DFT results

Calculations on Al2Re10W3V5 (I4/mmm) with r2SCAN yield a total magnetic moment per atom of 0.0 Bohr magnetons per atom.

Calculations on SnZnP2 (P-42c) with r2SCAN yield a cell volume per atom of 23 A^3/atom.

Calculations on ThBaO3 (R-3) with r2SCAN+rVV10 yield an enthalpy of formation of -3.6 eV per atom.

Calculations on Li3NaRb4O4 (Cm) with DD-r2SCANH with spin-orbit coupling yield a theoretical band gap of 5.3 eV.

With r2SCAN, we obtain for Pt7Lu16Ge8 (Pm) an enthalpy of formation of -1.1 eV per atom.

Calculations on H at an interstitial site (H_{i}) in GaSc2Si2 (P4/mbm) with r2SCAN yield an Eb of one added H atom of -0.56 eV, a lattice volume expansion due to a single hydrogen interstitial of 2.9 Å^3 and a total magnetic moment of the cell with one extra H atom relative to the pristine cell of 0.00 Bohr magnetons.

With r2SCAN, we obtain for TiZrSrO5 (C2/c) a density of 4.35 g/cc, a formation energy ΔEcp relative to the most competing phases of 59 meV per atom and a cohesive energy Ec of 6.80 eV per atom.

With r2SCAN, we obtain for a (110)-oriented surface of Heusler PbPd2Ho an E_surf of 1.0 J m-2.